DFT results

Task: estimate the r²SCAN+rVV10 result for Cs4GaCl5 (space group I4).
Answer: E above hull 106 meV per atom, cohesive energy (E_coh) 3.26 eV/atom and ρ 3.41 g cm⁻³